* B₂PN, sheet, -1.5% in-plane biaxial strain: WC (remark: without LO-TO splitting) ω_max(Γ) 1315 cm⁻¹
* ordered AlAs₀.₂₅P₀.₇₅ [P4̄3m, cubic], under biaxial strain of +0.75% in the (111) plane: DFT (PBE) (remark: without LO-TO splitting) ω_max(Γ) 411 cm⁻¹